Calculated properties

Calculations on the reaction I* + H* → HI(g) (recombinative desorption) at facing atoms of two dimer rows (Si-I and Si-H) on otherwise adsorbate-free Si(001)-(2×1) (periodic surface cell, 2.36 nm²) with HSE06-D3(BJ)//r2SCAN+rVV10 (remark: r2SCAN+rVV10 missed its lab check on barriers; a spin crossing wasn't calculated; a state with two lone dangling bonds may have a lower, spin-polarized form; no saddle was found) yield an activation barrier of 2.84 eV.